| Formula | Symmetry | Case | Theory | Remark | γ_surf [J/m^2] |
|---|---|---|---|---|---|
| Ba3Sr | P-6m2 | (11-20) surface, 6.4 Å film | r²SCAN | - | 0.34 |
| LaNi2In | P6_3/mmc | (11-20) slab, thickness t = 11.0 Å | PET-OMat-S (machine-learned potential) | - | 1.07 |
| VW | Imma | (001) slab, thickness t = 4.3 Å | PET-OMAD-S (machine-learned potential) | - | 3.05 |
| Mn5Fe2 | C2/c | (001) slab, thickness t = 15.6 Å | MEAM (force field) | - | 1.83 |
| Au4Ag3Al | P4/mmm | (110) slab, thickness t = 8.4 Å | HSE | doubtful: it includes the strain energy of another functional's geometry | 0.88 |
| Pt2NiIn4 | R-3m | (10-11) slab, thickness t = 7.2 Å | GGA-PBEsol | - | 0.88 |
| CaPtAl | P4/nmm | (100) slab, thickness t = 10.5 Å | MS0 | doubtful: it includes the strain energy of another functional's geometry | 1.17 |
| YRh2Sn | I4/mmm | (100) surface, 8.9 Å film | GGA-PBEsol | - | 1.31 |